Computed values

Compound  Case  Method  Remark  ΔE$_{ads}$ relative to the clean surface (positive = weaker adsorption) [eV]
NH$_2$(ads) on C$_6$H$_6$-precovered Mo(110) with a C$_6$H$_6$ areal density of 1.1 × 10^14 cm⁻²  in-plane cell area 1.75 nm²  r2SCAN+rVV10//rev-vdW-DF2  the same calculation in rev-vdW-DF2 missed its lab check on clean surfaces; the clean surface's cell may differ in width  0.07
Ru(CO)$_4$ on H/Ru(0001) at an H precoverage of 3.9 atoms/nm²  in-plane cell area 1.02 nm²  optB88-vdW//rev-vdW-DF2  the same calculation in rev-vdW-DF2 missed its lab check on clean surfaces; a ligand is bound by another atom than usual; an adsorbed state may be short-lived; it may split as it lands; the search may have missed a lower arrangement of the layer  0.06